First-principles data

When the fragmentation of gas-phase MnCl(CO)3⁺ to CO⁺ and neutral MnCl(CO)2 is calculated with ωB97M-V//ωB97X-D3(BJ) (remark: not checked against measurements; far from the other functionals), the reaction energy for dissociation at 0 K is 8.03 eV. When the gas-phase dissociation PH(NMe2)⁻ → PH⁻ + NMe2 is calculated with ωB97M-V//ωB97X-D3(BJ) (remark: not checked against measurements), the reaction energy for dissociation at 0 K is 2.71 eV. We ran ωB97M-V//ωB97X-D3(BJ) on the gas-phase dissociation Nb(vinyl)F4⁺ → NbF4 + C2H3⁺ (remark: not checked against measurements) and found that its reaction energy for dissociation at 0 K is 1.38 eV. When the gas-phase dissociation Cu(O2CH)⁺ → Cu + O2CH⁺ (rearranged) is calculated with ωB97M-V//ωB97X-D3(BJ) (remark: not checked against measurements; the double hybrid and the other functionals disagree), the reaction energy for dissociation at 0 K is 2.14 eV. We ran ωB97M-V//ωB97X-D3(BJ) on the gas-phase dissociation GeFI2⁺ → GeI2⁺ + F (remark: not checked against measurements) and found that its reaction energy for dissociation at 0 K is 4.29 eV. When the gas-phase dissociation SbF5⁻ → SbF4 + F⁻ is calculated with ωB97M-V//ωB97X-D3(BJ) (remark: not checked against measurements; unsure, as CCSD(T) disagrees), the reaction energy for dissociation at 0 K is 4.06 eV. When the gas-phase dissociation Ru(PH3)⁺ → Ru⁺ + PH3 is calculated with ωB97M-V//ωB97X-D3(BJ) (remark: not checked against measurements; an atom's spin-orbit lowering may be too small), the reaction energy for dissociation at 0 K is 1.88 eV. When the OH⁻ + SnH(OH)2 fragmentation channel of gas-phase SnH(OH)3⁻ is calculated with ωB97M-V//ωB97X-D3(BJ) (remark: not checked against measurements), the reaction energy for dissociation at 0 K is 2.78 eV.